crystal & case & method & remark & C_Q (e²qQ/h) of ¹⁷O [MHz] \\
\hline
low-density amorphous structure of InGaZnO4 at 4.75 grams per cubic centimetre & O atom (bonded to 4 Zn; 3.62 Å from the defect) at an O vacancy (charge +2; the missing O was bonded to 1 In and 2 Ga; nearest metals In at 2.5 Å, Ga at 2.6 Å, Ga at 2.8 Å, Zn at 3.3 Å and Zn at 3.3 Å) & HSE06 on r2SCAN geometries & such values missed their lab check; a learned potential made the glass & 2.89 \\